Computed values

Calculations on the reaction Mo((CH3)3CN)2(N(CH3)2)2* → Mo((CH3)3CN)(N(CH3)2)2* + (CH3)3CN* on Mo(110) precovered with 14.3 Al per nm² (1.75 nm² cell) with harmonic transition-state theory on optB88-vdW//rev-vdW-DF2 (remark: the same calculation in rev-vdW-DF2 missed its lab check on clean surfaces' barriers; the saddle has no imaginary mode on a rigid slab; may be too fast, as any rise to the separated fragments isn't counted) yield a log10 of the forward rate constant in s⁻¹ (200 °C) of 6.4, a log10 of the forward rate constant in s⁻¹ (300 °C) of 7.4, a log10 of the forward rate constant in s⁻¹ (400 °C) of 8.1 and a log10 of the reaction probability per collision from the gas (300 °C) of 0.0.

Calculations on the reaction HCOOH* → CHOH* + O* on Rh(111) precovered with 1.9 (Cp) per nm² (1.57 nm² cell) with harmonic transition-state theory on optB88-vdW//rev-vdW-DF2 (remark: the same calculation in rev-vdW-DF2 missed its lab check on clean surfaces' barriers; an adsorbed state may be short-lived) yield a log10 of the forward rate constant in s⁻¹ (200 °C) of 2.6, a log10 of the forward rate constant in s⁻¹ (300 °C) of 4.3 and a log10 of the forward rate constant in s⁻¹ (400 °C) of 5.4.